Computed values

hafnium vanadium oxide (HfVO₄), (001) film, about 10 Å thick ({110} on the underlying tetragonal axes); HSE06; largest local spin magnetic moment μ_spin 0.893 μ_B
cubic MgO₂, substitutional Nb impurity at the Mg site, 1 in 8; PBEsol; net spin magnetization integrated over the cell 3 μ_B; largest local spin magnetic moment μ_spin 0.593 μ_B
SrGa6 [P4/nbm]; PBEsol; formation energy -0.28 eV/atom
Sb4Sc3BiSe6Te6 [Pm]; rev-vdW-DF2; volume 28.7 Å³ per atom
lithium titanium nitride (Li₂TiN₂) [P-3m1], neutral Ti vacancy, 45-atom cell, from the pure elements; r2SCAN; E_form 11.29 eV
MoNi5 [P-62m], (10-10) surface, 11.3 Å film; LDA (remark: doubtful: it includes the strain energy of another functional's geometry); E_surf 3.05 J/m²
tetragonal Heusler FeRh₂Sn, (100)-oriented surface, 6.1 Å film; PBEsol; E_surf 1.95 J/m²
ordered CdS₀.₇₅Se₀.₂₅ [Pmn2₁], (110)-oriented surface, 10.9 Å film; HSE06; computed E_g 2.51 eV
ordered Sn₀.₃₁₂₅Ge₀.₅₆₂₅Si₀.₁₂₅ [Cm], neutral Ge vacancy (site 7 of 9), 48-atom cell; LDA; DOS within ~0.4 eV of E_F 0.177 states/eV per atom
Mn2Rh6B [Fm-3m], neutral H interstitial, 36-atom cell; HISS (remark: doubtful: the result may have an error that comes from the set-up or the analysis); largest local spin magnetic moment μ_spin 4.450 μ_B
V-Pt compound V₇Pt [I4/mmm], (100)-oriented surface, 10.5 Å film; r2SCAN; E_surf 2.82 J/m²
chalcopyrite MgSiP₂ [I-42d], substitutional Pd impurity at the Si site, 1 in 16; PBEsol+SOC; net spin magnetization integrated over the cell 1.946 μ_B; largest local spin magnetic moment μ_spin 0.414 μ_B; magnitude of the largest atomic orbital magnetic moment 0.011 μ_B
zirconium palladium oxide (ZrPd₂O₆) [P-31m], (11-20)-oriented surface, 7.6 Å film; HSE06; CBM depth below vacuum 6.02 eV
Mg-Ta-Ir compound MgTaIr₂ [P4/mmm], neutral Ta-on-Ir antisite, 32-atom cell; LDA; DOS within ~0.4 eV of E_F 0.606 states/eV per atom
thallium indium bismuth bromide (Tl₂InBiBr₆) [R3], substitutional Te impurity at the Br site (site 2 of 2), 1 in 18; r2SCAN; lattice constant a 8.078 Å; unit-cell parameter c 20.50 Å; mean distance between the dopant and its 4 nearest neighbours 3.146 Å; atomic volume change ΔΩ/Ω_0 -2.331 %
molybdenum manganese gallium carbide (MoMnGaC) [P-3m1], (11-20)-oriented surface, 7.4 Å film; HSE06 (remark: doubtful: it includes the strain energy of another functional's geometry); E_surf 2.00 J/m²
Mg-Au-Cu compound Mg₄Au₃Cu [R-3m], (11-20)-oriented surface, 6.8 Å film; MACE-MPA-0 (machine-learned potential); E_surf 0.76 J/m²
D019 Ti₃Sn [P6₃/mmc], substitutional Nb impurity at the Sn site, 1 in 6; r2SCAN; substitutional energy 1.88 eV
Rh-Ni-Al compound RhNi₄Al₅ [P4/mmm], (110)-oriented surface, 4.1 Å film; MACE-MPA-0 (machine-learned potential); E_surf 1.66 J/m²
Mg-Bi compound Mg₈Bi [I4/mmm], (101)-oriented surface, 12.1 Å film; HSE06; computed E_g 0.00 eV
La₆NSe₃S₂ [C2/m], neutral La vacancy (site 2 of 2), 36-atom cell; r2SCAN; avg. 1NN radial relaxation around the defect (+ outward, − inward) 0.066 Å; maximum displacement of a host atom from its unrelaxed position 0.407 Å
PbN₃Cl [P2₁/m]; HSE06; computed widest band gap in the vicinity of the Fermi level 3.828 eV; computed E_LUMO − E_HOMO 3.828 eV
KNbO3 [P4mm], Ni substituting for Nb, 25% Ni; DD-r²SCANH; computed widest band gap in the vicinity of the Fermi level 1.103 eV; computed E_LUMO − E_HOMO 0.000 eV
Sc-Cu-In compound Sc₂Cu₂In [P4/mbm], (100)-oriented surface, 10.7 Å film; PET-OMAD-S (machine-learned potential); E_surf 1.49 J/m²
titanium tantalum carbide (Ti₃Ta₂C₄) [C2/m], substitutional Pb impurity at the Ta site, 1 in 6; r²SCAN-L; DOS within ~0.4 eV of E_F 0.334 states/eV per atom
Pd5In2Ge [Pbam]; HSE06; DOS within ~0.4 eV of E_F 0.277 states/eV per atom
iron ruthenium phosphide (FeRu₃P₄) [C2]; PET-OMat-S (machine-learned potential); frequency of the highest optical mode at Γ in the computed cell 425.0 cm-1
Hf-Rh-Cu-Al compound Hf₃RhCu₂Al₃ [P31m], substitutional Ag impurity at the Rh site, 1 in 6; r2SCAN; substitutional energy 2.15 eV
scandium tin oxide (Sc₃SnO) [P4/mbm], (100)-oriented surface, 12.3 Å film; PBEsol; E_surf 1.36 J/m²
lanthanum cobalt manganese oxide (La₂CoMnO₆) [P2₁/c], (010)-oriented surface, 8.1 Å film; HSE06; computed E_g 2.08 eV
AuZn5 [P21/m], (001) surface, 11.3 Å film; r2SCAN (remark: doubtful); DOS within ~0.2 eV of E_F 0.257 states/eV per atom
magnesium scandium indium sulfide (MgScInS₄) [Imma], substitutional Cl impurity at the S site (next to 1 In, 1 Mg and 2 Sc), 1 in 16; r2SCAN; substitutional energy 0.02 eV